Calculated properties

At the DD-PBE0 level, substitutional N at the O site in low-density amorphous InGaZnO4 (ρ = 5.53 g/cm³) (at an O site originally bonded to Ga at 1.86 Å, Zn at 1.96 Å, In at 2.11 Å) (remark: a learned potential made the glass; not checked against measurements, and a related check on crystals missed; a single hole may be bound too weakly; one site in one model) shows an effective correlation energy U of 0.18 eV.

According to DFT (r2SCAN), a C vacancy near the interface of SiO2 on the polar faces of 4H-SiC (3.1 Å into the 4H-SiC from interface 2, the C face, (000-1), of 4H-SiC against SiO2, at a site bonded to 4 Si) (remark: one site in one model; the same calculation in HSE06 missed its lab check) has an effective correlation energy U (charge -2) of 0.91 eV.